{"compound": "alpha-aluminum trifluoride", "space_group": "R3̄c", "system": "vanadium-for-Al substitution", "method": "HSE", "minimum V–F interatomic distance in charge state -1 [Å]": 2.00, "off-center distance of the V dopant, charge state -1 [Å]": 0.00}